{"formula": "hydroxylated (101) face of α-cristobalite SiO2 with 4.9 OH nm⁻² present as single silanols", "case": "band of the Si-O stretch of OH bonded to Hf and Si (mixed with the torsion of OH bonded to Si; 2 modes per cell) at the reacting site before the step Hf-O-H* + Hf(NMe2)4 → Hf-O-Hf(NMe2)3* + HNMe2 (earlier: HfCl4 binds at O-H and loses Cl as HCl, then H2O replaces the grafted group's Cl with OH, releasing HCl (three times)), cell area 1.6 nm²", "xc": "r2SCAN+rVV10", "remark": "such values missed their lab check in r2SCAN+rVV10", "harmonic wavenumber (intensity-weighted mean) [cm-1]": 843, "harmonic wavenumber with D in place of H [cm-1]": 720}
{"formula": "Mn substituting for Co at the Σ3 (112)[1-10] symmetric tilt grain boundary in fluorite CoSi2", "case": "2.89 solute atoms per nm²", "xc": "r2SCAN + Landauer transport", "remark": "this method missed its lab check on pure metals' clean boundaries; the solute changed the boundary's structure; what a magnetic solute adds depends strongly on the functional; may not be converged", "specific resistance added to the clean boundary's [fΩ m²]": 0.43, "specific resistance [fΩ m²]": 2.14, "mean electron reflection probability [%]": 63.5, "Landauer conductance per area [×10¹⁵ S/m²]": 0.2964}
{"formula": "the aqueous cleavage of the Si-Si bond of SiF3-SiF3 (a cluster model of silicon) by HF2⁻", "case": "3 further explicit waters, etchant at 1 mol/L, associative path", "xc": "ωB97M-V/C-PCM//B3LYP-D4", "remark": "this method missed its lab check; in ωB97M-V/SMD it lies below a neighboring minimum, so is no barrier from that side", "Gibbs energy of the fourth transition state relative to the separated reactants (2 H transfers, 25 °C) [kJ/mol]": -52.7}
{"formula": "CH3CH2O adsorbed on Ru(0001) precovered with 4.9 C2H5 per nm²", "case": "1.02 nm² cell", "xc": "rev-vdW-DF2", "remark": "the layer has a lower arrangement that the search missed; the search may have missed a lower arrangement of the layer", "shortest bond from adsorbate O to surface Ru [Å]": 2.13, "C-H bond length within the adsorbate [Å]": 1.10, "C-C bond length within the adsorbate [Å]": 1.51, "C-O bond length within the adsorbate [Å]": 1.44}
{"formula": "unsupported w-ZnO(0001) film (P6_3mc, 7 cation layers)", "case": "2×2 cell, with 2 × (OH⁻ added on the positive face and H⁺ added on the negative face), doped with 1 Ga for Zn and 1 N for O per 36 Å² cell, dopants in the middle layers", "xc": "r2SCAN+rVV10", "remark": "not checked against measurements; sensitive to the arrangement of H; its sign can depend on which middle layer the dopants took", "change on doping in the vacuum-level step (polarization's positive face minus polarization's negative face) [eV]": -0.23}
{"formula": "the reaction MoO2I2(g) + 7/3 BH3(g) → Mo(s) + 1/3 BI3(g) + 2 BH2OH(g) + HI(g)", "xc": "RPBE//rev-vdW-DF2", "remark": "this method missed its lab check, putting depositions too far uphill", "electronic reaction energy [eV]": -2.27, "reaction free energy with each gas at 1 bar (200 °C) [eV]": -2.02, "reaction free energy with each gas at 1 bar (300 °C) [eV]": -2.01, "reaction free energy with each gas at 1 bar (400 °C) [eV]": -2.00}
{"formula": "O vacancy near the HfO2/Ga-terminated GaAs(001) interface", "case": "0.1 Å into the GaAs from interface 1, the upper cation-terminated (001) face of GaAs against HfO2, total charge 0, reaction: the O vacancy + H2 → 2 H on its cations", "xc": "RPBE + transition-state theory with a kT/h prefactor", "remark": "one path at one site in one model; not checked against measurements", "log10 of the zero-point-corrected forward rate per second (at 125 °C)": -5.6, "log10 of the zero-point-corrected forward rate per second (at 400 °C)": 2.2}
{"formula": "the reaction AlH3(N(CH3)3)* → AlH2(N(CH3)3)* + H* on Al/Ir-terminated IrAl(110) precovered with 3.9 Al per nm²", "case": "1.02 nm² cell", "xc": "RPBE//rev-vdW-DF2", "remark": "the barrier may be far too high, as the path may not begin at the reactant's lowest pose; the saddle has no imaginary mode on a rigid slab; an earlier saddle may be higher", "energy of the transition state relative to the gas-phase reactant [eV]": -1.09, "energy of the transition state less that on the clean surface, both relative to the gas [eV]": 1.51}
{"formula": "bixbyite In2O3", "case": "osmium replacing indium, charge +2, spin 3/2, on the In site with 6 O at a mean 2.18 Å, about S6 symmetry, nucleus: Os with 6 O at 1.97 to 1.98 Å, part of the defect and with the most spin", "xc": "PBEsol on HSE06 geometries", "net spin on the atom (in its Voronoi cell) [electrons]": 1.853}
{"formula": "amorphous InGaZnO4 surface model (OH coverage = 6.9 nm⁻²)", "case": "band of the O-H stretch of OH bonded to Ga and In (one mode per cell) at the reacting site after the step O-H* + O-SiH2(NEt2)* → (O)2SiH2* + HNEt2 (earlier: SiH2(NEt2)2 binds at O-H and loses NEt2 as HNEt2), cell area 1.2 nm²", "xc": "PBEsol", "remark": "not checked against measurements; one small patch, and a learned potential made the glass; the product may have lower forms", "infrared intensity (per cell, field normal to the surface) [km/mol]": 13}
{"formula": "monoclinic HfO2", "sg": "P21/c", "case": "C on O's site next to Sc on Hf's site, charge 0, spin 1/2, on the O site with 3 Hf at a mean 2.08 Å, about C1 symmetry, nucleus: O with 4 Hf at 2.16 to 2.24 Å, 2.64 Å from the atom with the most spin", "xc": "HSE06", "isotropic ¹⁷O hyperfine coupling a [MHz]": -14.1, "axial ¹⁷O hyperfine coupling b (A∥ = a + 2b) [MHz]": -4.77, "quadrupole coupling eQVzz/h of ¹⁷O [MHz]": -0.95, "field-gradient asymmetry η": 0.68, "net spin on the atom (in its Voronoi cell) [electrons]": 0.030, "net s spin on the atom (in its PAW sphere) [electrons]": 0.002}
{"formula": "elementary step NH3* → NH2* + H* on EtCp-covered Rh(211) (1.7 EtCp nm⁻²)", "case": "surface cell area 1.78 nm²", "xc": "harmonic transition-state theory on optB88-vdW//rev-vdW-DF2", "remark": "the same calculation in rev-vdW-DF2 missed its lab check on clean surfaces' barriers", "log10 of the forward rate constant in s⁻¹ (200 °C)": 3.2, "log10 of the forward rate constant in s⁻¹ (300 °C)": 4.7, "log10 of the forward rate constant in s⁻¹ (400 °C)": 5.8, "log10 of the backward rate constant in s⁻¹ (300 °C, per site at unit coverages)": 1.3}
{"formula": "rutile TiO2", "sg": "P42/mnm", "case": "Os on Ti's site, net spin 2 μB at charge 0 and 1 μB at charge -1", "xc": "r2SCAN + one-dimensional multiphonon theory with HSE06 coupling", "remark": "depends on the cell's size; from an extrapolated curve; such values missed their lab check badly, and real capture can be far faster", "direct multiphonon capture cross-section at 300 K (electron capture at charge 0) [cm²]": 4.4e-17}
{"formula": "Mo3Si", "sg": "Pm-3n, cubic", "case": "diffusion of interstitial aluminum", "xc": "r2SCAN", "Bader charge of Al (in the lowest state) [e]": 1.48, "magnetic moment of Al (in the lowest state) [μB]": 0, "relaxation volume (in the lowest state) [Å³]": 22.8, "shortest Al-Si distance (in the lowest state) [Å]": 2.42, "shortest Al-Mo distance (in the lowest state) [Å]": 2.65}
{"formula": "4H-SiC", "case": "copper replacing silicon, polytype: 4H, site: Si (hexagonal), charge: -2, unpaired electrons: 1, defect conc.: 1E20/cm³, free-carrier scattering: not included", "xc": "HSE06 (partly with r2SCAN force constants) + T-matrix and Boltzmann transport", "remark": "the same calculation in r2SCAN missed its lab check on dopants that give free carriers; the defect's scattering is probably a little low; leaves out scattering by the defect's spin or reorientation; rough, as its electronic state depends on the k-points", "mean phonon-defect scattering rate (2 THz) [ns⁻¹]": 1.1, "mean phonon-defect scattering rate (3 THz) [ns⁻¹]": 7.6, "mean phonon-defect scattering rate (4 THz) [ns⁻¹]": 74, "mean phonon-defect scattering rate (6 THz) [ns⁻¹]": 270, "mean phonon-defect scattering rate (8 THz) [ns⁻¹]": 140, "mean phonon-defect scattering rate (12 THz) [ns⁻¹]": 110}
{"formula": "amorphous In-Ga oxide (In:Ga = 1:2)", "case": "O atom (bonded to 3 Ga at 1.83 to 2.25 Å), defect-free, quenched sample 3", "xc": "r2SCAN with semicore states", "remark": "such values missed their lab check; a learned potential made the glass", "quadrupole coupling C_Q of ¹⁷O [MHz]": 5.06}
{"formula": "transition state of oxygen in-diffusion at the Al–Ru-terminated RuAl(110) surface", "case": "O overlayer of 10.5 nm⁻² (8/cell), least-bound adatom between its lowest-energy sites at depth ≤ 2.15 Å and at 2.15–4.3 Å, the rest remaining on the surface", "xc": "rev-vdW-DF2", "vibrational frequency of O in the fixed host (lower of two modes across the path) [cm⁻¹]": 377, "vibrational frequency of O in the fixed host (higher of two modes across the path) [cm⁻¹]": 572}
{"formula": "Ti2CN", "sg": "I41/amd, tetragonal", "case": "interstitial boron, most stable site, B next to 1 N and 2 C and 1 Ti, B taken from B2H6 with release of H2", "xc": "PBEsol on rescaled r2SCAN geometries", "remark": "not checked against measurements", "solution energy (without zero-point energy) [eV]": 3.35, "solution energy (with zero-point energy from r2SCAN) [eV]": 3.06}
{"formula": "second transition state in the aqueous oxidation of the Si-Si bond of Si(OH)2-Si on an edge of a ten-atom cage cut from silicon and capped with H, as on a (100) face (a cluster model of silicon) by H2O2 with HCl", "case": "3 further explicit waters, etchant at 1 mol/L, its parts already together, multistep oxidation; at this point: H transfer", "xc": "ωB97M-V/SMD//B3LYP-D4", "Si-Si Wiberg bond order (bond to the leaving group)": 0.91, "intrinsic atomic orbital charge on the central Si [e]": 1.08, "intrinsic atomic orbital charge on the leaving Si [e]": -0.03}
{"formula": "MgO", "case": "scandium replacing magnesium paired with scandium replacing magnesium, charge 0, spin 1, about D2h symmetry, nucleus: Sc with 6 O at 2.17 to 2.25 Å, part of the defect and with the most spin, mean of 2 alike", "xc": "HSE06", "remark": "transition-metal guests' couplings missed their lab check; the orbital term is left out, and may be large", "principal ⁴⁵Sc hyperfine value (smallest in size) [MHz]": 15.2, "principal ⁴⁵Sc hyperfine value (middle in size) [MHz]": -19.9, "principal ⁴⁵Sc hyperfine value (largest in size) [MHz]": -21.7, "core-polarization part of the isotropic ⁴⁵Sc hyperfine coupling [MHz]": -62.1}
{"formula": "initially clean rutile GeO2(110) with 2.8 adsorbed HF molecules per nm²", "case": "removal of one surface atom as H2O(g), 1.07 nm² surface cell", "xc": "rev-vdW-DF2//r2SCAN+rVV10", "remark": "not checked against measurements; an upper bound; sensitive to the slab's thickness", "removal energy (at the easiest site found, with any ligands taken from the surface) [eV]": 3.07}
{"formula": "bare monoclinic ZrO2(-111)", "case": "etch step *OH + *OH → *O + H2O(g) (H2O forming from OH and a neighbouring OH; once the site has reacted with 2 HF), 1.33 nm² cell", "xc": "ωB97M-V//r2SCAN+rVV10", "remark": "not checked against measurements; the initial surface may have a lower form", "reaction energy (to the separated products) [eV]": 2.95, "reaction energy (to the adsorbed products, before desorption) [eV]": 1.11}
{"formula": "the gas-phase insertion B(CH3)3 + GeH2 → CH3B(CH3)GeH2CH3", "xc": "transition-state theory with Eckart tunneling on CCSD(T)//ωB97X-D3(BJ)", "remark": "the same calculation in ωB97M-V missed its lab check on rates; overstated, as the saddle lies below the reactants; may be far slower at low pressure; its basis overbinds saddles with such heavy atoms, so the barrier is probably too low", "log10 of the rate constant in cm³ molecule⁻¹ s⁻¹ (100 °C, high-pressure limit)": -9.4, "log10 of the rate constant in cm³ molecule⁻¹ s⁻¹ (200 °C, high-pressure limit)": -9.4, "log10 of the rate constant in cm³ molecule⁻¹ s⁻¹ (300 °C, high-pressure limit)": -9.8, "log10 of the rate constant in cm³ molecule⁻¹ s⁻¹ (400 °C, high-pressure limit)": -10.2}
{"formula": "Si(100)-(2×1), with one Cl on each dimer atom", "case": "C atom (in CH3Zn; bonded to 3 H and Zn) of reacted ZnMe2 (split into CH3ClZn (with Cl from the slab, with no bond to the surface) and CH3 (on Si)), coverage 0.85 per nm²", "xc": "r2SCAN ΔSCF on r2SCAN+rVV10 geometries", "remark": "its lab check passed, but had no case like this; other products may be lower", "core-level C 1s binding energy (from the vacuum level of the adsorbate-free surface, calibrated to one measured line) [eV]": 289.16}
{"formula": "a Ga vacancy near the interface of SiO2 on GaN(1-100)", "case": "1.5 Å into the GaN from interface 2, at a site bonded to 4 N", "xc": "HSE06", "remark": "one site in one model", "net spin moment (charge state -1) [μB]": 2, "shortest distance across the vacancy, N-N (charge state -1) [Å]": 3.51, "largest Hirshfeld spin of one atom, on N (charge state -1) [μB]": 0.77}
{"formula": "reaction Ni(dmap)2* → Ni(dmap)* + dmap* on Ni/Si-terminated NiSi(111) precovered with 5.2 Cl per nm²", "case": "1.54 nm² cell, dmap: 1-dimethylamino-2-propoxide", "xc": "harmonic transition-state theory on RPBE//rev-vdW-DF2", "remark": "the layer rearranges into a higher form than its reference, and a lower one may exist; the search may have missed a lower arrangement of the layer; a lower path may have been missed; may be too fast, as any rise to the separated fragments isn't counted; the reactant is unbound in this method, so this means little", "log10 of the forward rate constant in s⁻¹ (200 °C)": 13.0, "log10 of the forward rate constant in s⁻¹ (300 °C)": 13.1, "log10 of the forward rate constant in s⁻¹ (400 °C)": 13.1}
{"formula": "CH3CH(CH2)CH3(ads) on NiAl(100) with Al termination", "xc": "r2SCAN+rVV10//rev-vdW-DF2", "remark": "the same calculation in rev-vdW-DF2 missed its lab check", "formation energy (against CH4(g) and H2(g)) [eV]": 1.72}
{"formula": "the (100) surface of rock salt (Fm-3m) AlN", "case": "with water at a chemical potential of -1.5 eV from a free molecule's energy at 0 K, lowest termination found", "xc": "r2SCAN+rVV10", "remark": "this method missed its lab check", "surface energy [J/m²]": 0.93}
{"formula": "reaction TiCpCl3* → TiCl3* + (Cp)* on Al-terminated Al3Ti(110) precovered with 2.9 CH3CH(CH2)CH3 per nm²", "case": "surface cell area 1.4 nm²", "xc": "harmonic transition-state theory on r2SCAN+rVV10//rev-vdW-DF2", "remark": "the same calculation in rev-vdW-DF2 missed its lab check on clean surfaces' barriers; the program warned about an electronic state; the barrier may be too high, as the path starts above the reactants' lowest state; the layer rearranges into a higher form than its reference, and a lower one may exist; the search may have missed a lower arrangement of the layer; may be too fast, as any rise to the separated fragments isn't counted", "log10 of the forward rate constant in s⁻¹ (200 °C)": -6.4, "log10 of the forward rate constant in s⁻¹ (300 °C)": -3.2, "log10 of the forward rate constant in s⁻¹ (400 °C)": -0.9}
{"formula": "a single Al adatom at a B step (with a triangular microfacet), with Ag in every second site of its edge, of Al(111)", "xc": "r2SCAN+rVV10", "remark": "the adatom is metastable, as it's lower once it enters or rearranges the surface; the added element's arrangement is assumed", "energy at the step's foot relative to the terrace [eV]": -0.658}
{"formula": "low-k organosilicate glass (SiCOH) with a 1:1 CH3:Si ratio (Si22C22O33H66 supercell)", "case": "reaction Si-CH3 + CH3OH → Si-OCH3 + CH4 of one molecule with one Si-CH3 bond, scission of one 1.84 Å bond chosen for its low-lying transition state, with 3 O and 1 C around the attacked silicon and 3 H and 1 Si around the leaving carbon, whose other bonds lie 111°, 111° and 112° from it", "xc": "r2SCAN on r2SCAN+rVV10 geometries", "remark": "the same calculation in r2SCAN+rVV10 missed its lab check on reaction energies; the glass is a bond-switching model", "reaction energy (from the free gas and the empty glass, with the by-product removed to the gas, negative if favourable) [eV]": -1.16}
{"formula": "clean Cu(111)", "case": "N atom (in C8H24N4Ta; bonded to 2 C and Ta; one of 4 alike) of the adsorbed product of the step Ta(NMe2)5 → Ta(NMe2)4* + NMe2*, at a coverage of 1.14/nm²", "xc": "r2SCAN on r2SCAN+rVV10 geometries", "remark": "the product may have lower forms", "Bader charge of N (ground state) [e]": -1.29, "range of the initial-state N 1s shifts over the like atoms (highest less lowest) [eV]": 0.14}